Simulation summary

According to DFT-LDA, the point defect Sb<sub>Pb</sub> (site 1 of 6) in Pb<sub>6</sub>SSe<sub>2</sub>Te<sub>3</sub> [P3m1] (1 of 18 replaced) (remark: doubtful: it includes the strain energy of another functional's geometry) has a substitution energy of 1.34 eV.

At the r²SCAN level, the point defect Cd<sub>In</sub> in La<sub>6</sub>In<sub>2</sub>C [Fm-3m] (1 of 8 replaced) shows a substitution energy of 0.98 eV.